Relaxed structures from a DFT study of the etch step (*O)2SiF2 + HF(g) + H2O(g) → (*O)SiF3 + *OH + H2O(g) (HF breaking the Si-O back bond, with H2O as the proton's relay; once the site has reacted with 2 HF) on bare α-quartz SiO2(0001), closed by siloxane bridges

They can include metastable forms, forms that only their symmetry keeps from distorting, and reference structures, such as a clean host or a free molecule. Many lattices were held, and may come from another functional. Learned potentials proposed many of the starting structures, and made any amorphous part.

A slab (3 F, 17 H, 77 O and 35 Si atoms), relaxed in r2SCAN+rVV10 with the first 56 atoms held:
132
Lattice="12.8783 0 0 -6.4392 11.153 0 0 0 25" pbc="T T F"
O 4.898 0.035 6
H 0.004 0.703 6.009
O 0.299 1.628 6
H 8.283 2.296 6.009
O 8.578 3.221 6
H 3.683 3.89 6.009
O 3.978 4.815 6
H -0.916 5.483 6.009
O -0.621 6.408 6
H 7.363 7.076 6.009
O 7.658 8.001 6
H 2.764 8.669 6.009
O 3.058 9.595 6
H -1.836 10.263 6.009
H 6.634 0.006 6.192
H 2.035 1.599 6.192
H 10.314 3.192 6.192
H 5.714 4.786 6.192
H 1.115 6.379 6.192
H -3.484 7.972 6.192
H 4.794 9.565 6.192
O 7.541 0.274 6.441
O 2.942 1.867 6.441
O -1.658 3.46 6.441
O 6.621 5.053 6.441
O 2.022 6.647 6.441
O -2.578 8.24 6.441
O 5.701 9.833 6.441
Si 4.106 0.968 7.098
Si -0.493 2.562 7.098
Si 7.786 4.155 7.098
Si 3.187 5.748 7.098
Si -1.413 7.341 7.098
Si 6.866 8.935 7.098
Si 2.267 10.528 7.098
O 9.677 0.513 7.697
O 5.077 2.107 7.697
O 0.478 3.7 7.697
O 8.757 5.293 7.697
O 4.157 6.887 7.697
O -0.442 8.48 7.697
O -5.042 10.073 7.697
O -0.869 1.538 8.291
O 7.41 3.131 8.291
O 2.81 4.724 8.291
O -1.789 6.317 8.291
O 6.49 7.911 8.291
O 1.891 9.504 8.291
O -2.709 11.097 8.291
Si 10.744 0.739 8.89
Si 6.144 2.333 8.89
Si 1.545 3.926 8.89
Si -3.054 5.519 8.89
Si 5.225 7.113 8.89
Si 0.625 8.706 8.89
Si -3.974 10.299 8.89
O 10.192 4.054 9.429
O 6.552 0.884 9.463
O 1.928 2.479 9.472
O 5.625 5.664 9.467
O 1.017 7.248 9.458
O -3.567 8.845 9.45
O 4.699 10.438 9.456
O 10.181 1.594 10.148
O 5.519 3.159 10.116
O 0.926 4.762 10.13
O -3.625 6.356 10.138
O 4.602 7.943 10.119
O -4.566 11.125 10.13
O 0.08 9.554 10.152
Si 1.849 1.464 10.721
Si 10.347 3.101 10.722
Si 5.544 4.653 10.715
Si 0.934 6.279 10.736
Si -3.637 7.858 10.719
Si 4.605 9.44 10.713
Si 0.049 11.06 10.741
H -0.422 3.883 10.887
O -1.139 3.503 11.42
O 0.511 1.534 11.625
O 7.722 0.326 11.71
O 3.073 1.829 11.704
O 4.247 4.764 11.683
O 6.831 4.936 11.651
O -0.383 6.328 11.669
O 2.185 6.596 11.697
O 7.924 7.947 11.663
O -2.394 8.226 11.685
O 3.295 9.562 11.664
O 5.86 9.752 11.678
O -1.269 11.149 11.685
O 9.279 3.303 11.917
Si 0.416 1.385 13.24
H -0.755 3.942 13.192
Si 7.845 0.362 13.332
Si 3.158 1.893 13.327
Si 4.199 4.598 13.309
Si 6.965 5.019 13.266
Si -0.429 6.117 13.305
Si 2.293 6.678 13.322
Si 7.886 7.761 13.285
Si -2.267 8.267 13.306
Si 3.256 9.403 13.291
Si 6.004 9.822 13.292
Si -1.334 11.001 13.313
Si 8.983 3.034 13.477
O -1.044 1.889 13.685
O 4.188 3.049 13.738
O -0.272 4.586 13.739
O 7.978 6.199 13.667
O 3.308 7.855 13.709
O -1.259 9.443 13.724
O -5.836 10.982 13.668
O 8.93 1.456 13.798
O 7.518 3.615 13.807
O -1.767 6.832 13.831
O 6.528 8.402 13.844
O 1.917 10.077 13.849
O 3.74 0.488 13.86
O 1.675 2.157 13.91
O 2.88 5.292 13.881
O 5.519 5.292 13.922
O 0.83 6.926 13.935
O -3.73 8.523 13.937
O 4.553 10.118 13.936
O 6.379 0.615 13.953
O 10.013 3.794 14.461
H 11.568 1.674 14.588
Si 10.436 3.931 15.993
F -1.699 5.266 16.3
F -1.5 2.721 16.366
F 9.178 3.845 16.924

A slab (3 F, 17 H, 77 O and 35 Si atoms), relaxed in r2SCAN+rVV10 with the first 56 atoms held:
132
Lattice="12.8783 0 0 -6.4392 11.153 0 0 0 25" pbc="T T F"
O 4.898 0.035 6
H 0.004 0.703 6.009
O 0.299 1.628 6
H 8.283 2.296 6.009
O 8.578 3.221 6
H 3.683 3.89 6.009
O 3.978 4.815 6
H -0.916 5.483 6.009
O -0.621 6.408 6
H 7.363 7.076 6.009
O 7.658 8.001 6
H 2.764 8.669 6.009
O 3.058 9.595 6
H -1.836 10.263 6.009
H 6.634 0.006 6.192
H 2.035 1.599 6.192
H 10.314 3.192 6.192
H 5.714 4.786 6.192
H 1.115 6.379 6.192
H -3.484 7.972 6.192
H 4.794 9.565 6.192
O 7.541 0.274 6.441
O 2.942 1.867 6.441
O -1.658 3.46 6.441
O 6.621 5.053 6.441
O 2.022 6.647 6.441
O -2.578 8.24 6.441
O 5.701 9.833 6.441
Si 4.106 0.968 7.098
Si -0.493 2.562 7.098
Si 7.786 4.155 7.098
Si 3.187 5.748 7.098
Si -1.413 7.341 7.098
Si 6.866 8.935 7.098
Si 2.267 10.528 7.098
O 9.677 0.513 7.697
O 5.077 2.107 7.697
O 0.478 3.7 7.697
O 8.757 5.293 7.697
O 4.157 6.887 7.697
O -0.442 8.48 7.697
O -5.042 10.073 7.697
O -0.869 1.538 8.291
O 7.41 3.131 8.291
O 2.81 4.724 8.291
O -1.789 6.317 8.291
O 6.49 7.911 8.291
O 1.891 9.504 8.291
O -2.709 11.097 8.291
Si 10.744 0.739 8.89
Si 6.144 2.333 8.89
Si 1.545 3.926 8.89
Si -3.054 5.519 8.89
Si 5.225 7.113 8.89
Si 0.625 8.706 8.89
Si -3.974 10.299 8.89
O 10.222 4.053 9.404
O 6.542 0.88 9.457
O 1.931 2.479 9.493
O 5.634 5.662 9.453
O 1.021 7.251 9.458
O -3.555 8.86 9.474
O 4.727 10.445 9.453
O 10.14 1.577 10.128
O 5.545 3.165 10.13
O 0.963 4.759 10.135
O -3.62 6.357 10.14
O 4.611 7.942 10.122
O 0.05 9.545 10.138
O -4.592 11.14 10.132
Si 1.865 1.474 10.746
Si 10.249 3.09 10.694
Si 5.557 4.667 10.712
Si 0.953 6.262 10.727
Si -3.605 7.855 10.729
Si 4.641 9.441 10.705
Si 0.052 11.045 10.726
H -0.482 2.977 11.378
O -1.326 3.408 11.569
O 7.752 0.262 11.669
O 0.544 1.654 11.722
O 3.106 1.782 11.727
O 9.045 3.346 11.74
O 4.255 4.778 11.672
O 6.821 5.001 11.663
O -0.352 6.337 11.678
O 2.213 6.615 11.68
O 7.97 7.949 11.689
O -2.353 8.204 11.692
O 3.352 9.585 11.674
O 5.917 9.738 11.651
O -1.244 11.143 11.698
Si 7.92 0.366 13.281
Si 3.271 1.883 13.342
Si 8.955 3.082 13.338
Si 4.224 4.622 13.297
Si 6.966 5.053 13.276
Si -0.365 6.112 13.303
Si 2.336 6.703 13.298
Si 7.946 7.767 13.308
Si -2.205 8.245 13.31
Si 3.334 9.422 13.298
Si 6.082 9.827 13.26
Si -1.252 10.981 13.324
Si 0.535 1.413 13.358
O 8.998 1.503 13.623
H -0.94 4.018 13.616
O -5.727 10.978 13.587
O 4.284 3.067 13.706
O 8.017 6.201 13.695
O 3.367 7.867 13.698
O -1.188 9.418 13.721
O 7.523 3.65 13.82
O -0.172 4.595 13.764
O -1.723 6.799 13.847
O 3.844 0.488 13.901
O 6.465 0.609 13.933
O 2.898 5.303 13.865
O 5.524 5.346 13.926
O 0.879 6.956 13.919
O 6.593 8.423 13.856
O 2.014 10.117 13.867
O 4.643 10.145 13.917
O 1.817 2.154 13.987
O -3.66 8.511 13.957
O -0.803 1.889 14.119
O 10.126 3.804 14.201
H 9.952 4.697 14.524
Si 11.764 1.887 15.71
F 10.31 1.416 16.025
F -0.125 0.875 16.393
F -0.885 3.291 16.356
